{"compound": "Cd5HgS5Se", "space_group": "P31m", "system": "As substituting for S (next to 4 Cd), 20% As", "method": "LDA", "computed electronic gap between occupied and empty levels [eV]": 0.000, "computed widest gap in the density of states around E_F [eV]": 0.456}
{"compound": "trigonal C4PdPtRb4", "space_group": "P-3m1", "method": "MACE-MPA-0 (machine-learned potential)", "formation enthalpy [eV per atom]": -0.1}